DFT results

[r2SCAN on PBEsol geometries] ruthenium (space group P63/mmc, No. 194), substitutional Ni solute on the Ru site at the core of a basal-slip ⟨a⟩ edge dislocation, dislocation with 1/3⟨11-20⟩ Burgers vector on the (0001) slip plane, line parallel to ⟨1-100⟩, supercell length 9.3 Å per defect along the line (remark: this method missed its lab check in other metals): dislocation binding energy Eb (Eb > 0 means attraction) = 0.89 eV
[r2SCAN with a full core hole] amorphous InGaZnO4 cooled from the melt at 270 K/ps, O atom (neighbours Zn at 1.89 Å (which has 4 O), Zn at 1.95 Å (5 O), In at 2.02 Å (5 O); 3.09 Å from the defect) at an O vacancy (charge +2; the missing O was bonded to 1 In, 1 Ga and 2 Zn; nearest metals In at 2.4 Å, Zn at 2.4 Å, Ga at 2.6 Å, Zn at 3.0 Å and Zn at 3.2 Å), convolved with a 1 eV broadening function, energies calibrated on the observed peak of ZnO (remark: not checked against measurements; a learned potential made the glass): O K-edge XAS peak cross-section (1st of 3 peaks) = 0.82 Mb, X-ray absorption cross-section σ at the 2nd of 3 O K-edge peaks = 0.61 Mb, maximum cross-section of the 3rd of 3 peaks in the O K-edge absorption spectrum = 0.70 Mb
[r2SCAN] N2 interstitial in amorphous In-Zn oxide with a cation ratio of In:Zn = 2:1, next to a void, where at charge 0 it settles as molecular N2, both N atoms lacking metal bonds, Fermi level at the bottom of the conduction band, N2 gas as the reference state (remark: a learned potential made the glass; not checked against measurements; without dispersion; one site in one model): energy required to form the defect in charge state 0 = 1.18 eV
[PBEsol on r2SCAN+rVV10 geometries] freestanding (101)-oriented HfO2 thin film 8 cation layers thick, cut from the ferroelectric orthorhombic Pca2_1 phase, polar axis c, with 1 × (O²⁻ added on the positive face and O²⁻ taken off on the negative face) per 36 Å² cell (remark: not checked against measurements): total energy of the corresponding bulk phase relative to the bulk m-phase (P21/c) = 60.0 meV per cation, vacuum level of the positively polarized surface relative to the negatively polarized surface = 1.21 eV
[harmonic transition-state theory on RPBE//rev-vdW-DF2] reaction Ti(N(CH3)2)3(Cp)* → Ti(cyclo[CCHCHCHCH])(N(CH3)2)3* + H* on Si-terminated C49-TiSi2(021) (axes a < c < b) (remark: the reactant is unbound in this method, so this means little): log₁₀ of the forward rate constant kf (s⁻¹) at 200 °C = -1.6, log₁₀ of the forward rate constant kf (s⁻¹) at 300 °C = 0.9, log₁₀ of the forward rate constant kf (s⁻¹) at 400 °C = 2.7
[PBEsol + Boltzmann transport with a constant relaxation time] LaCoAl4 (space group Pmma), r2SCAN structure, axes b < c < a (remark: the same calculation in r2SCAN missed its lab check on Hall coefficients for a constant mean free path; a component's sign depends on the scattering that is assumed): ordinary RH at 295 K (H ∥ a, low-field limit, negative if electron-like) = 27.3 ×10⁻¹⁰ m³/C, ordinary Hall effect (OHE) coefficient in a weak b-axis magnetic field at 295 K (negative for electrons) = 21.3 ×10⁻¹⁰ m³/C, weak-field ordinary Hall constant at 295 K for a c-axis field (positive if hole-like) = 40.2 ×10⁻¹⁰ m³/C, ordinary Hall effect (OHE) coefficient averaged over orientations at 295 K (weak field, negative for electrons) = 29.6 ×10⁻¹⁰ m³/C
[rev-vdW-DF2] H2 adsorbed on Mo(110) precovered with 1.1 C6H6 per nm², 1.75 nm² cell: d(H_ads–Mo_surf), shortest = 1.90 Å, intra-adsorbate H–H bond length = 0.87 Å
[HSE06-D3//r2SCAN+rVV10] ZnMe2 adsorbed on α-quartz SiO2(0001) with 9.7 geminal silanols per nm², intact molecule, surface coverage 0.70 nm^-2 (remark: the same calculation in r2SCAN+rVV10 missed its lab check): E_slab+ads − E_slab − E_ads,free = -0.40 eV
[r2SCAN] Σ89 (850)[001] symmetric tilt grain boundary in fcc Rh: min. Rh-Rh interatomic distance, d_min = 2.37 Å
[optB88-vdW on rev-vdW-DF2 geometries] β-phase Si3N4(0001) (areal densities: OH 6.0 nm⁻², NH 6.0 nm⁻²), ordered monolayer of the silanetriol C11H26O4Si (O-H* + R-Si(OH)3 → O-Si(OH)2R* + H2O, R = 11-hydroxyundecyl), packing density 4 molecules/nm², 2 per supercell (remark: not checked against measurements; the silanes aren't cross-linked): average reaction energy per adsorbate (uncoated surface and gas as reference, negative = favourable) = -1.59 eV
[HSE06 ΔSCF on r2SCAN+rVV10 geometries] H–Si(111) (one Si–H bond per top-layer atom), C atom (in C5H9O2; bonded to H, O and 2 C) of reacted acetylacetone (enol) (turned into C5H9O2 (with H from the slab, on Si)), adsorption density 0.87 nm⁻² (remark: other products may be lower): EB(C 1s) (adsorbate-free surface E_vac = 0, calibrated to one experimental line) = 291.12 eV
[r2SCAN + T-matrix and Boltzmann transport] aluminum nitride, Zn at an interstitial site (Zn_i), +2 charge state, excluding phonon scattering by free carriers, isotropic average (remark: this method missed its lab check on dopants that give free carriers; the defect's scattering is probably a little low): critical defect density nc for a 10% loss of lattice thermal conductivity (LTC) at 300 K = 2.8e+18 cm^-3, critical defect density nc for a 50% loss of lattice thermal conductivity (LTC) at 300 K = 4.4e+19 cm^-3
[r2SCAN+rVV10] a free-standing (101) film of 8 cation layers cut from polar orthorhombic (Pca21) ZrO2, polar axis c, at +1.5% biaxial strain, bare (remark: not checked against measurements; it may have no barrier to the lower form; only metastable): polar displacement at the film center normalized to the bulk value (along the bulk polar direction) = 43 %, magnitude of the in-plane cation–anion polar displacement at the film center = 0.122 Å, relative cation–anion displacement at the centre of the film (positive for cations shifted towards the positive surface) = 0.048 Å
[PBE0-D3(BJ)/SMD//B3LYP-D4] acid-assisted Si–Cl hydrolysis of SiCl2(OH)-Cl in water (acid: H3O⁺), microsolvated by 3 extra waters, 1 mol/L etchant, associative route (remark: this method missed its lab check; in ωB97M-V/SMD it lies below a neighboring minimum, so is no barrier from that side; probably too high, as the hydronium must stay beside the bond): Gibbs free energy of the second transition state (H transfer) relative to the separated reactants at 25 °C = 62.0 kJ/mol
[RPBE on r2SCAN+rVV10 geometries] single Bi atom on freestanding 1H-MoSe2 monolayer with an Se divacancy formed by removing the top and bottom Se atoms of one column (remark: not checked against measurements): cross-layer diffusion barrier starting at the landing site = 2.77 eV
[CCSD(T)//ωB97X-D3(BJ)] NH3⁺ + InCl2 + 2e⁻ fragmentation channel of gas-phase InCl2(NH3) under electron impact (remark: not checked against measurements): Eth (thermochemical, 0 K) = 11.03 eV